Computed values

At the DFT-r2SCAN level, an O atom (bonded to 2 Ga and 1 Zn; 2.94 Å from the defect) at an O vacancy (charge +2; the missing O was bonded to 2 Ga and 1 Zn; nearest metals Zn at 1.9 Å, Ga at 2.1 Å, Ga at 2.7 Å, In at 3.6 Å and Ga at 3.8 Å) in a-InGaZnO<sub>4</sub> (remark: not checked against measurements; a learned potential made the glass; includes a lasting rearrangement of the glass; without the cell's charged background, about 0.2 eV higher per unit of positive charge; with the core hole its sign may differ) shows an O 1s binding energy shift without final-state effects, relative to the O average in the defect-free film of -0.30 eV and an initial-state chemical shift of the O 1s XPS binding energy from the same atom's defect-free value of -0.34 eV.